titanium diboride (TiB$_{2}$) in P6/mmm, AlB2-type structure, in shear on (10-10) along [-12-10], other stresses relaxed | r²SCAN | shear component of the Cauchy stress at an imposed shear strain of 1.4% 4.28 GPa | shear component of the Cauchy stress at an imposed shear strain of 3.5% 10.7 GPa | shear component of the Cauchy stress at an imposed shear strain of 7% 21.1 GPa | shear component of the Cauchy stress at an imposed shear strain of 10.5% 31.1 GPa | shear component of the Cauchy stress at an imposed shear strain of 14% 40.4 GPa | shear component of the Cauchy stress at an imposed shear strain of 17.5% 48.7 GPa